DFT results

Within r²SCAN, Zn₂(O₂)(SeO₄)₂ (P2₁/c, no. 14) is found to have a shear elastic modulus of 10.8 GPa, a modulus of elasticity in tension of 27.7 GPa, a Poisson's ratio of 0.29, a ρ of 3.66 g/cc, a bulk modulus B of 20.4 GPa and an AU of 1.1. monoclinic EuNbO₄ was studied in r²SCAN, where its shear elastic modulus equals 59.2 GPa, its modulus of elasticity in tension equals 155 GPa, its Poisson's ratio equals 0.31, its ρ equals 6.69 g/cc, its bulk modulus B equals 133 GPa and its AU equals 0.64. Within r²SCAN, CaRhAl (Pnma, no. 62) is found to have a shear elastic modulus of 29.0 GPa, a modulus of elasticity in tension of 77.9 GPa, a Poisson's ratio of 0.34, a ρ of 4.86 g/cc, a bulk modulus B of 83.1 GPa and an AU of 1.0. Within r²SCAN, Sc₃Hf₂Sb₃ (P6₃/mcm, no. 193) is found to have a shear elastic modulus of 50.5 GPa, a modulus of elasticity in tension of 129 GPa, a Poisson's ratio of 0.28, a ρ of 7.93 g/cc, a bulk modulus B of 96.1 GPa and an AU of 0.34. Lu₂CuB₄O₁₀ (P2₁/c, no. 14) was studied in r²SCAN, where its shear elastic modulus equals 121 GPa, its modulus of elasticity in tension equals 305 GPa, its Poisson's ratio equals 0.26, its ρ equals 6.82 g/cc, its bulk modulus B equals 207 GPa and its AU equals 0.10. Within r²SCAN, TiMoCr₄ (F4̄3m, no. 216) is found to have a shear elastic modulus of 72.7 GPa, a modulus of elasticity in tension of 198 GPa, a Poisson's ratio of 0.36, a ρ of 7.46 g/cc, a bulk modulus B of 244 GPa and an AU of 0.20. Within r²SCAN, VCrIrSi (F4̄3m, no. 216) is found to have a shear elastic modulus of 112 GPa, a modulus of elasticity in tension of 296 GPa, a Poisson's ratio of 0.32, a ρ of 10.8 g/cc, a bulk modulus B of 273 GPa and an AU of 0.03. Fe₅Co₃ (Im3̄m, no. 229) was studied in r²SCAN, where its shear elastic modulus equals 122 GPa, its modulus of elasticity in tension equals 306 GPa, its Poisson's ratio equals 0.25, its ρ equals 8.30 g/cc, its bulk modulus B equals 206 GPa and its AU equals 0.37. CaLaGa₄ (Immm, no. 71) was studied in r²SCAN, where its shear elastic modulus equals 48.1 GPa, its modulus of elasticity in tension equals 115 GPa, its Poisson's ratio equals 0.19, its ρ equals 5.38 g/cc, its bulk modulus B equals 60.8 GPa and its AU equals 0.24. SrLaPdPt (Amm2, no. 38) was studied in r²SCAN, where its shear elastic modulus equals 23.2 GPa, its modulus of elasticity in tension equals 61.3 GPa, its Poisson's ratio equals 0.32, its ρ equals 8.40 g/cc, its bulk modulus B equals 56.0 GPa and its AU equals 0.43. Within r2SCAN+U, MgCr₂O₂(PO₄)₂ (P1, no. 1) is found to have a shear elastic modulus of 69.4 GPa, a modulus of elasticity in tension of 175 GPa, a Poisson's ratio of 0.26, a ρ of 3.52 g/cc, a bulk modulus B of 119 GPa and an AU of 1.1. Within r2SCAN+rVV10, BaAgBi (P6₃/mmc, no. 194) is found to have a shear elastic modulus of 26.2 GPa, a modulus of elasticity in tension of 64.7 GPa, a Poisson's ratio of 0.23, a ρ of 7.69 g/cc, a bulk modulus B of 37.8 GPa and an AU of 0.39. La₃Pt₂Zn₂Si₄ (Immm, no. 71) was studied in r²SCAN, where its shear elastic modulus equals 52.8 GPa, its modulus of elasticity in tension equals 135 GPa, its Poisson's ratio equals 0.28, its ρ equals 7.70 g/cc, its bulk modulus B equals 101 GPa and its AU equals 0.07. Within r²SCAN, La₂Rh₂In (P4/mbm, no. 127) is found to have a shear elastic modulus of 26.2 GPa, a modulus of elasticity in tension of 71.5 GPa, a Poisson's ratio of 0.36, a ρ of 8.50 g/cc, a bulk modulus B of 85.8 GPa and an AU of 0.16. Within r²SCAN, Sc₃Cu₂Ga₃ (Cmcm, no. 63) is found to have a shear elastic modulus of 59.7 GPa, a modulus of elasticity in tension of 149 GPa, a Poisson's ratio of 0.25, a ρ of 5.66 g/cc, a bulk modulus B of 98.5 GPa and an AU of 0.05. Sc10Sb3Te3 (P-62m) was studied in r²SCAN, where its shear elastic modulus equals 40.9 GPa, its modulus of elasticity in tension equals 104 GPa, its Poisson's ratio equals 0.27, its ρ equals 5.45 g/cc, its bulk modulus B equals 76.9 GPa and its AU equals 0.26.